DFT results

With optB88-vdW//rev-vdW-DF2, we obtain for *NH3 → *NH2 + *H on Mo(110) predosed with oxygen to 8.0 atoms nm⁻² (1.12 nm² cell) (remark: not checked against measurements) a ΔE_rxn (species adsorbed separately) of -0.25 eV.
Calculations on the reaction MoCl5 → MoCl4* + Cl* on Ru (0001), bare (1.01 nm² cell) with r2SCAN+rVV10 (remark: not checked against measurements) yield an E(adsorbed products) − E(separated reactants), with the surface annealed of -6.77 eV.